First-principles data

When Sb substituting for Te (site 1 of 2) in Zn4STe3 in Amm2 (1 in 12) is calculated with r2SCAN+SOC (remark: doubtful: it includes the strain energy of another functional's geometry), the substitutional energy is 1.52 eV.
When a Mn-for-Ir substitution (MnIr) in Ir3 Y2 Zn1 in R3̄m (on 1 of 12 sublattice sites) is calculated with r2SCAN+rVV10, the substitutional energy is 0.59 eV.
When a Sb-for-Te substitution (SbTe) (site 7 of 8) in Hg10 S1 Se1 Te8 in P1 (on 1 of 16 sublattice sites) is calculated with HSE06 hybrid DFT (remark: doubtful: it includes the strain energy of another functional's geometry), the substitutional energy is 1.10 eV.
When an Ag-for-Pt substitution (AgPt) in Cu6 Pt1 in R3̄m (on 1 of 4 sublattice sites) is calculated with GGA-PBEsol, the substitutional energy is 0.83 eV.
We ran BEEF-vdW on Hg substituting for Al in YAlO3 in Pnma (1 in 8) (remark: doubtful: it includes the strain energy of another functional's geometry) and found that its substitutional energy is 10.50 eV.
When Au substituting for Pt in LiLaPtSn in F-43m (1 in 8) is calculated with HSE06 hybrid DFT (remark: doubtful: it includes the strain energy of another functional's geometry), the substitutional energy is 1.45 eV.
When a vanadium-for-W substitution in Ba2 O5 W1 in Pnma (on 1 of 4 sublattice sites) is calculated with r2SCAN meta-GGA (remark: doubtful), the substitutional energy is 1.93 eV.
When a P-for-Hg substitution (PHg) in stannite-type Cu₂HgGeS₄ (on 1 of 4 sublattice sites) is calculated with TM (remark: doubtful: it includes the strain energy of another functional's geometry), the substitutional energy is 1.81 eV.
We ran r2SCAN meta-GGA on Lu substituting for Ba in Ba2IrO4 in I4/mmm (1 in 10) and found that its substitutional energy is -1.11 eV.
When an Al-for-Ge substitution (AlGe) (site 7 of 7) in Ge7 Si1 in Pm (on 1 of 28 sublattice sites) is calculated with rev-vdW-DF2 (remark: doubtful: it includes the strain energy of another functional's geometry), the substitutional energy is 0.08 eV.
When a Si-for-In substitution (SiIn) (site 3 of 3) in Al1 Ga3 In4 N8 in Cmm2 (on 1 of 8 sublattice sites) is calculated with GGA-PBEsol, the substitutional energy is -1.87 eV.
We ran r2SCAN+SOC on a W-for-Ta substitution (WTa) in Nb4 Si5 Ta2 in C2/c (on 1 of 8 sublattice sites) (remark: doubtful: it includes the strain energy of another functional's geometry) and found that its substitutional energy is 0.68 eV.
We ran HSE06 hybrid DFT on Hg substituting for Zn in Mg5Zn in R32 (1 in 8) and found that its substitutional energy is -0.57 eV.
We ran r2SCAN+SOC on an Au-for-Ag substitution (AuAg) (site 2 of 5) in Ag10 La1 Sr1 in Pmmm (on 1 of 20 sublattice sites) (remark: doubtful: it includes the strain energy of another functional's geometry) and found that its substitutional energy is -0.51 eV.
We ran r2SCAN meta-GGA on a Si-for-C substitution (SiC) (site 1 of 2) in C3 P2 Ti5 in R3̄m (on 1 of 12 sublattice sites) and found that its substitutional energy is 2.90 eV.
When a F-for-O substitution (FO) (next to 4 Sn) in a sheet of Cu1 O4 Sn3 (on 1 of 16 sublattice sites) is calculated with HSE06 hybrid DFT, the substitutional energy is -1.37 eV.